DFT results

Crystal & Method & Remark & Result \\
\hline
a single Al adatom on Al(111) with Mn in a quarter of its top layer & RPBE & not checked against measurements; the adatom is metastable, as it's lower once it enters or rearranges the surface; the adatom is partly embedded, or the surface buckles under it; the added element's arrangement is assumed & adatom migration barrier for hopping in the most favorable direction 0.523 eV; energy barrier for the exchange mechanism with a surface atom 0.408 eV \\
lone Co adatom on the Mn-alloyed Mo(110) surface, with Mn in 25% of top-layer sites & PBEsol & not checked against measurements; a lower route may have been missed; the added element's arrangement is assumed & adatom migration barrier for hopping in the most favorable direction 0.631 eV \\
single Pb atom adsorbed on the Cl-passivated Si(100)-2×1 surface with one Cl per dimer atom & HSE06//r2SCAN+rVV10 & the same calculation in r2SCAN+rVV10 missed its lab check on barriers; the adatom is metastable, as it's lower once it enters or rearranges the surface; may depend on the cell and k-mesh & adatom migration barrier for hopping in the most favorable direction 0.703 eV \\
single C atom adsorbed on monolayer hexagonal BN & HSE06//r2SCAN+rVV10 & the same calculation in r2SCAN+rVV10 missed its lab check on barriers; the adatom is metastable, as it's lower once it enters or rearranges the surface; assumes that the spin changes freely along the path & adatom migration barrier for hopping in the most favorable direction 0.619 eV \\
lone Sn ad-atom directly on GaN(10$\bar{1}$0), with no layer in between & rev-vdW-DF2 & the same calculation in r2SCAN+rVV10 missed its lab check on barriers; assumes that the spin changes freely along the path & adatom migration barrier for hopping in the most favorable direction 0.380 eV; surface migration energy by the hopping mechanism, second easiest direction 1.451 eV \\
single F atom adsorbed on Pt(111) & RPBE & the same calculation in r2SCAN+rVV10 missed its lab check on barriers; the program warned about an electronic state & adatom migration barrier for hopping in the most favorable direction 0.250 eV \\
isolated Sn atom on pristine Pnma-NiSi(010) (b < a, c) & rev-vdW-DF2 & the same calculation in r2SCAN+rVV10 missed its lab check on barriers; probably depends on the cell's size; the thin slab distorts; the surface is metastable, as it has a lower form & adatom migration barrier for hopping in the most favorable direction 0.619 eV; surface migration energy by the hopping mechanism, second easiest direction 0.673 eV \\
a single Ag adatom on Ir(100) & RPBE & the same calculation in r2SCAN+rVV10 missed its lab check on barriers & adatom migration barrier for hopping in the most favorable direction 0.377 eV \\
isolated Ga atom on TiN(111) precovered with 1 ML of NH at the next-layer N positions & rev-vdW-DF2 & the same calculation in r2SCAN+rVV10 missed its lab check on barriers; an idealized termination & adatom migration barrier for hopping in the most favorable direction 0.335 eV \\
individual tungsten adatom on a two-monolayer pseudomorphic palladium film on Ru(0001) & PBEsol & not checked against measurements; the added element's arrangement is assumed & adatom migration barrier for hopping in the most favorable direction 0.100 eV; energy barrier for the exchange mechanism with a surface atom 0.804 eV \\
isolated Ga adatom on clean Ta-terminated θ-TaN(0001) & rev-vdW-DF2 & the same calculation in r2SCAN+rVV10 missed its lab check on barriers & adatom migration barrier for hopping in the most favorable direction 0.201 eV \\
a single S adatom on Au(100) & r2SCAN+rVV10 & this method missed its lab check on barriers & adatom migration barrier for hopping in the most favorable direction 0.443 eV \\
a single Nb adatom on W(100) & r2SCAN+rVV10 & this method missed its lab check on barriers; the slab's magnetism may be an artefact & adatom migration barrier for hopping in the most favorable direction 1.547 eV; surface migration energy by the hopping mechanism, second easiest direction 2.199 eV; energy barrier for the exchange mechanism with a surface atom 2.228 eV \\
a single Pd adatom on Cu(100) & PBEsol & the same calculation in r2SCAN+rVV10 missed its lab check on barriers & adatom migration barrier for hopping in the most favorable direction 0.762 eV; energy barrier for the exchange mechanism with a surface atom 0.943 eV \\
a single Os adatom on Pd(111) & PBEsol & the same calculation in r2SCAN+rVV10 missed its lab check on barriers; functionals disagree on its spin & adatom migration barrier for hopping in the most favorable direction 0.094 eV \\
isolated C atom on a single MoSe$_2$ layer & r2SCAN+rVV10 & this method missed its lab check on barriers; the adatom is metastable, as it's lower once it enters or rearranges the surface; it may sink or react before it hops & adatom migration barrier for hopping in the most favorable direction 2.178 eV \\
isolated Ti adatom on Ni(111) under 1.5% biaxial tensile strain & r2SCAN+rVV10 & not checked against measurements & adatom migration barrier for hopping in the most favorable direction 0.134 eV \\
isolated Ge adatom on siloxane-terminated α-quartz SiO$_2$(0001) & rev-vdW-DF2 & the same calculation in r2SCAN+rVV10 missed its lab check on barriers & adatom migration barrier for hopping in the most favorable direction 0.153 eV; surface migration energy by the hopping mechanism, second easiest direction 0.165 eV \\
Ni/1T-PtSe$_2$ monolayer (single adatom) & rev-vdW-DF2 & the same calculation in r2SCAN+rVV10 missed its lab check on barriers & adatom migration barrier for hopping in the most favorable direction 0.357 eV \\
single In atom adsorbed on Zr(0001) & r2SCAN+rVV10 & this method missed its lab check on barriers; the slab's magnetism may be an artefact & adatom migration barrier for hopping in the most favorable direction 0.110 eV \\
isolated Pb atom on a single WS$_2$ layer & r2SCAN+rVV10 & this method missed its lab check on barriers & adatom migration barrier for hopping in the most favorable direction 0.266 eV \\
a single Pt adatom on monolayer 1T-HfS2 & PBEsol & the same calculation in r2SCAN+rVV10 missed its lab check on barriers & adatom migration barrier for hopping in the most favorable direction 0.666 eV \\
a single F adatom on Rh(100) & r2SCAN+rVV10 & this method missed its lab check on barriers; the program warned about an electronic state & adatom migration barrier for hopping in the most favorable direction 0.150 eV \\
single Al atom adsorbed on Re(0001) & PBEsol & the same calculation in r2SCAN+rVV10 missed its lab check on barriers & adatom migration barrier for hopping in the most favorable direction 0.221 eV \\